Calculated properties

## monoclinic hafnium oxide, sulfur-for-oxygen substitution (S_{O}), oxygen site having 3 hafnium neighbours, mean distance 2.08 Å, excess of spin-up over spin-down worth 0 μB at charge 0 and 1 μB at charge -1
DFT-HSE06 results
remark: such values missed their lab check
Franck–Condon relaxation energy in charge state 0 after a vertical transition from charge state -1: 0.87 eV
SHR in charge state 0, from the geometry of charge state -1: 22
effective phonon energy ħΩ in charge state 0, along the 0/-1 configuration coordinate: 31 meV
effective phonon energy ħΩ in charge state -1, along the 0/-1 configuration coordinate: 27 meV